First-principles data

Rb5Hg19 (I4/m) was studied in PET-OMAD-S (machine-learned potential), where its enthalpy of formation equals -0.21 eV atom⁻¹. Within DFT-HSE06, S substituting for Se in a sheet of SbSeCl (1 in 10) (remark: doubtful: it includes the strain energy of another functional's geometry) is found to have a substitution energy of 0.05 eV.